Rb3GdBr2Cl4 [C2]; r2SCAN+rVV10; absolute value of eQV_zz/h at the bromine nucleus 46.2 MHz; frequency of the uppermost Br NQR line 23.8 MHz
CrNbO4 [Pbcn]; r2SCAN+U; absolute value of eQV_zz/h at the niobium nucleus 29.6 MHz; frequency of the uppermost Nb NQR line 4.52 MHz
Sr2GaTaO6 [I4/m]; r2SCAN meta-GGA; absolute value of eQV_zz/h at the gallium nucleus 1.53 MHz; frequency of the uppermost Ga NQR line 0.766 MHz; EFG Vzz (Ta) 0.87 ×10²¹ V/m²; quadrupole asymmetry parameter for tantalum 0.00; absolute value of eQV_zz/h at the tantalum nucleus 66.5 MHz; frequency of the uppermost Ta NQR line 14.3 MHz
Cs2RbH3 [I4/mmm]; r2SCAN+rVV10; absolute value of eQV_zz/h at the rubidium nucleus 4.37 MHz; frequency of the uppermost Rb NQR line 2.18 MHz
NbMnP [P-62m]; r2SCAN meta-GGA; absolute value of eQV_zz/h at the manganese nucleus 6.51 MHz; frequency of the uppermost Mn NQR line 1.86 MHz
NbCoB [Pnma]; r2SCAN meta-GGA; absolute value of eQV_zz/h at the cobalt nucleus 18.0 MHz; frequency of the uppermost Co NQR line 3.85 MHz; EFG Vzz (B) 0.23 ×10²¹ V/m²; quadrupole asymmetry parameter for boron 0.47; absolute value of eQV_zz/h at the boron nucleus 0.225 MHz; frequency of the uppermost B NQR line 0.116 MHz
KCu(CO3)2 [R-3]; r2SCAN meta-GGA; absolute value of eQV_zz/h at the copper nucleus 2.21 MHz; frequency of the uppermost Cu NQR line 1.11 MHz; EFG Vzz (C) 2.89 ×10²¹ V/m²; quadrupole asymmetry parameter for carbon 0.00; EFG Vzz (O) 11.7 ×10²¹ V/m²; quadrupole asymmetry parameter for oxygen 0.84
Na4Sc3VTe8 [R-3m]; r2SCAN+rVV10; absolute value of eQV_zz/h at the vanadium nucleus 4.32 MHz; frequency of the uppermost V NQR line 0.926 MHz
CaCrSi2O6 [C2/c]; r2SCAN+U; absolute value of eQV_zz/h at the chromium nucleus 35.3 MHz; frequency of the uppermost Cr NQR line 17.7 MHz; EFG Vzz (Si) -4.37 ×10²¹ V/m²; quadrupole asymmetry parameter for silicon 0.59
NiCu2Zn [C2/m]; r2SCAN meta-GGA; absolute value of eQV_zz/h at the copper nucleus 2.25 MHz; frequency of the uppermost Cu NQR line 1.14 MHz; EFG Vzz (Zn) -3.09 ×10²¹ V/m²; quadrupole asymmetry parameter for zinc 0.28; absolute value of eQV_zz/h at the zinc nucleus 9.13 MHz; frequency of the uppermost Zn NQR line 2.70 MHz
La2ZnTiO6 [P2_1/c]; r2SCAN meta-GGA; absolute value of eQV_zz/h at the zinc nucleus 1.20 MHz; frequency of the uppermost Zn NQR line 0.351 MHz; EFG Vzz (Ti) -0.63 ×10²¹ V/m²; quadrupole asymmetry parameter for titanium 0.85; absolute value of eQV_zz/h at the titanium nucleus 3.78 MHz; frequency of the uppermost Ti NQR line 0.747 MHz
Cs2PdClF3 [Amm2]; r2SCAN meta-GGA; absolute value of eQV_zz/h at the chlorine nucleus 37.3 MHz; frequency of the uppermost Cl NQR line 18.7 MHz
BiReO4 [Cmcm]; r2SCAN meta-GGA; absolute value of eQV_zz/h at the rhenium nucleus 245 MHz; frequency of the uppermost Re NQR line 73.4 MHz
Nb2RuAl3 [P6_3/mmc]; r2SCAN meta-GGA; absolute value of eQV_zz/h at the ruthenium nucleus 7.06 MHz; frequency of the uppermost Ru NQR line 2.12 MHz; EFG Vzz (Al) -1.47 ×10²¹ V/m²; quadrupole asymmetry parameter for aluminum 0.21; absolute value of eQV_zz/h at the aluminum nucleus 5.22 MHz; frequency of the uppermost Al NQR line 1.55 MHz
SrCoIn4 [Cmcm]; r2SCAN meta-GGA; absolute value of eQV_zz/h at the cobalt nucleus 15.3 MHz; frequency of the uppermost Co NQR line 3.26 MHz
C18H16N14O2Zn [P-1]; r2SCAN+rVV10; absolute value of eQV_zz/h at the oxygen nucleus 8.27 MHz; frequency of the uppermost O NQR line 2.31 MHz
CaMnSn [P4/nmm]; r2SCAN meta-GGA; absolute value of eQV_zz/h at the manganese nucleus 3.77 MHz; frequency of the uppermost Mn NQR line 1.13 MHz; EFG Vzz (Sn) 1.83 ×10²¹ V/m²; quadrupole asymmetry parameter for tin 0.00
Ca2NiAl3 [R-3m]; r2SCAN meta-GGA; absolute value of eQV_zz/h at the nickel nucleus 6.05 MHz; frequency of the uppermost Ni NQR line 3.03 MHz; EFG Vzz (Al) -0.96 ×10²¹ V/m²; quadrupole asymmetry parameter for aluminum 0.74; absolute value of eQV_zz/h at the aluminum nucleus 3.40 MHz; frequency of the uppermost Al NQR line 0.939 MHz
GdPuO4 [I4_1/amd]; r2SCAN+U; absolute value of eQV_zz/h at the oxygen nucleus 1.96 MHz; frequency of the uppermost O NQR line 0.522 MHz
CsMnI3 [P6_3/mmc]; r2SCAN+U+rVV10; absolute value of eQV_zz/h at the manganese nucleus 0.551 MHz; frequency of the uppermost Mn NQR line 0.165 MHz; EFG Vzz (I) -18.2 ×10²¹ V/m²; quadrupole asymmetry parameter for iodine 0.64; absolute value of eQV_zz/h at the iodine nucleus 303 MHz; frequency of the uppermost I NQR line 85.0 MHz
Mg14ZnNiO16 [Pmmm]; r2SCAN+U; absolute value of eQV_zz/h at the nickel nucleus 2.92 MHz; frequency of the uppermost Ni NQR line 1.46 MHz
LiAlSiO4·H2O [Pna2_1]; r2SCAN meta-GGA; absolute value of eQV_zz/h at the aluminum nucleus 2.54 MHz; frequency of the uppermost Al NQR line 0.742 MHz; EFG Vzz (Si) -0.68 ×10²¹ V/m²; quadrupole asymmetry parameter for silicon 0.45
LaPd3Al2 [Cmcm]; r2SCAN meta-GGA; absolute value of eQV_zz/h at the aluminum nucleus 3.15 MHz; frequency of the uppermost Al NQR line 0.844 MHz
C6H18I2N2 [P2_1/c]; r2SCAN+rVV10; absolute value of eQV_zz/h at the iodine nucleus 137 MHz; frequency of the uppermost I NQR line 39.6 MHz